CdHg2S2Se [Cmc21]
functional: r2SCAN
remark: doubtful: the gap is so narrow that the bands may be inverted
directional harmonic mean hole mass ⟨1/m_h*⟩⁻¹: 0.121 m_0

ScGaAl8N10 [Cm]
functional: r2SCAN
remark: doubtful
directional harmonic mean hole mass ⟨1/m_h*⟩⁻¹: 2.791 m_0